Simulation summary

Calculations on an extra Ni atom in fluorosilicate glass (SiOF) with 7% F (charge -1 e, most stable site in each amorphous cell, cell-averaged) with r2SCAN meta-GGA (remark: this method missed its lab check; the glass is a bond-switching model) yield a shortest Ni–X distance (X = any atom) of 2.00 Å.